We ran r2SCAN+rVV10 on rev-vdW-DF2 geometries on an ordered monolayer of the thiol C11H24S (R-SH → RS* + ½ H2, R = undecyl) on adsorbate-free Ir(111) surface (3.93 molecules per nm², 1 per cell) (remark: not checked against measurements; a thicker slab probably binds a little more strongly) and found that its reaction energy per molecule relative to the uncoated surface and gas-phase molecules (negative = favorable) is -2.84 eV.
We ran rev-vdW-DF2 on an ordered monolayer of the phosphonic acid C4H11O3P (R-PO(OH)2 → RPO3H* + H*, R = butyl, H* on a surface anion) on bare rutile SnO<sub>2</sub>(110) (3.11 molecules per nm², 2 per cell) (remark: not checked against measurements; sensitive to the slab's thickness; a proton has passed between the heads, so the equation gives their average form) and found that its reaction energy per molecule relative to the uncoated surface and gas-phase molecules (negative = favorable) is -3.51 eV and its area-normalized reaction energy with respect to the uncoated substrate and the vapor (negative values favorable) is -10.9 eV/nm².
When an ordered monolayer of the alcohol C18H38O (R-OH → RO* + H*, R = octadecyl, H* on a surface anion) on bare (001) surface of the monoclinic polymorph of ZrO<sub>2</sub> (3.73 molecules per nm², 1 per cell) is calculated with r2SCAN+rVV10 on rev-vdW-DF2 geometries (remark: not checked against measurements; the surface may rebuild to a lower form), the reaction energy per molecule relative to the uncoated surface and gas-phase molecules (negative = favorable) is -3.62 eV.
When an ordered monolayer of C6H6O (R-OH → RO* + H*, R = phenyl, H* on a surface anion) on bare tetragonal SrTiO3(001), TiO2-ended (2.2 molecules per nm², 2 per cell) is calculated with BEEF-vdW on rev-vdW-DF2 geometries (remark: not checked against measurements), the reaction energy per molecule relative to the uncoated surface and gas-phase molecules (negative = favorable) is -1.53 eV.
When an ordered monolayer of the thiol C12H23F3S (R-SH → RS* + ½ H2, R = 12,12,12-trifluorododecyl) on adsorbate-free Ni(111) surface (3.21 molecules per nm², 1 per cell) is calculated with r2SCAN+rVV10 on rev-vdW-DF2 geometries (remark: not checked against measurements), the reaction energy per molecule relative to the uncoated surface and gas-phase molecules (negative = favorable) is -2.87 eV and the work function of the unfunctionalized surface is 5.02 eV.
We ran rev-vdW-DF2 on an ordered monolayer of the phosphonic acid C10H6F17O3P (R-PO(OH)2 → RPO3* + H2, R = 1H,1H,2H,2H-perfluorodecyl) on bare Al(111) (3.63 molecules per nm², 1 per cell) (remark: not checked against measurements; a thicker slab binds a little more weakly) and found that its reaction energy per molecule relative to the uncoated surface and gas-phase molecules (negative = favorable) is -3.87 eV and its area-normalized reaction energy with respect to the uncoated substrate and the vapor (negative values favorable) is -14.0 eV/nm².
We ran r2SCAN+rVV10 on rev-vdW-DF2 geometries on an ordered monolayer of the amine C6H7N (R-NH2 → RNH2*, R = phenyl) on bare AlN(10-10) (3.24 molecules per nm², 1 per cell) (remark: not checked against measurements; protons moved, so the layer isn't quite the equation's product) and found that its reaction energy per molecule relative to the uncoated surface and gas-phase molecules (negative = favorable) is -3.40 eV.
When an ordered monolayer of the alcohol C10H5F17O (R-OH → RO* + H*, R = 1H,1H,2H,2H-perfluorodecyl, H* on a surface anion) on bare rutile TiO<sub>2</sub>(110) (2.61 molecules per nm², 1 per cell) is calculated with optB88-vdW on rev-vdW-DF2 geometries (remark: not checked against measurements; sensitive to the slab's thickness), the reaction energy per molecule relative to the uncoated surface and gas-phase molecules (negative = favorable) is -2.33 eV.
When an ordered monolayer of the amine C8H19N (R-NH2 → RNH2*, R = octyl) on clean (110) facet of RuAl (5.32 molecules per nm², 2 per cell) is calculated with optB88-vdW on rev-vdW-DF2 geometries (remark: not checked against measurements; r2SCAN+rVV10's magnetism here may be an artefact), the reaction energy per molecule relative to the uncoated surface and gas-phase molecules (negative = favorable) is -1.76 eV.